{"formula": "orthorhombic Ca₇Si₃O", "sg": "#63", "xc": "an independent-particle absorption spectrum (r2SCAN, shifted to HSE06's gap)", "computed blueshift of the optical absorption onset from the electronic band gap [eV]": 0.01}
{"formula": "triclinic iron molybdenum oxide (FeMoO₄)", "sg": "#2", "case": "gap: own, wavelength: 633, thickness: 200", "xc": "r2SCAN+U", "computed blueshift of the optical absorption onset from the electronic band gap [eV]": 0.12, "computed Kane parameter Ep for the transition across the lowest direct bandgap [eV]": 0.04, "633 nm refractive index": 2.76, "birefringence at a wavelength of 633 nm": 0.487}
{"formula": "monoclinic ordered Ga₀.₅Al₁.₅Te₃", "sg": "#6", "case": "gap: HSE06, wavelength: 589, thickness: 500", "xc": "an independent-particle absorption spectrum (r2SCAN, shifted to HSE06's gap)", "computed blueshift of the optical absorption onset from the electronic band gap [eV]": 0.32, "589 nm refractive index": 3.01, "birefringence at a wavelength of 589 nm": 0.195}
{"formula": "cubic francium hydride (FrH)", "sg": "#225", "xc": "an independent-particle absorption spectrum (r2SCAN, shifted to HSE06's gap)", "computed blueshift of the optical absorption onset from the electronic band gap [eV]": 0.00, "birefringence at a wavelength of 589 nm": 0.000, "589 nm refractive index": 1.86}
{"formula": "orthorhombic Ta₂Ba₃O₅N₂", "sg": "#36", "case": "gap: own, wavelength: 589, thickness: 500", "xc": "DFT-r2SCAN", "computed blueshift of the optical absorption onset from the electronic band gap [eV]": 0.00, "computed Kane parameter Ep for the transition across the lowest direct bandgap [eV]": 1.24, "589 nm refractive index": 2.44, "birefringence at a wavelength of 589 nm": 0.360}
{"formula": "LiGaAs4", "sg": "P21/c", "case": "gap: G0W0, wavelength: 589, thickness: 30", "xc": "an independent-particle absorption spectrum (r2SCAN+rVV10, shifted to G0W0's gap)", "computed blueshift of the optical absorption onset from the electronic band gap [eV]": 0.42, "589 nm refractive index": 3.58, "birefringence at a wavelength of 589 nm": 0.171}
{"formula": "triclinic Al₂Zn₇O₁₄H₁₄Br₆F₄", "sg": "#2", "xc": "an independent-particle absorption spectrum (r2SCAN+rVV10, shifted to HSE06's gap)", "computed blueshift of the optical absorption onset from the electronic band gap [eV]": 0.06, "birefringence at a wavelength of 589 nm": 1.133}
{"formula": "hexagonal ordered WTe₀.₅Se₁.₅", "sg": "#187", "xc": "an independent-particle absorption spectrum (r2SCAN, shifted to HSE06's gap)", "computed blueshift of the optical absorption onset from the electronic band gap [eV]": 0.41, "birefringence at a wavelength of 589 nm": 1.367, "589 nm refractive index": 4.12}